DFT results

Compound; Symmetry; System; Functional; Result
zeta′-Au₅Sn; -; (112̄0)-plane biaxial strain: -1.5%; TPSS; density of states within about 0.2 eV of the Fermi level 0.285 states/eV per atom
LaRuPtSi₂; P4/nmm, tetragonal; -; HSE06; volume 18 Å³ per atom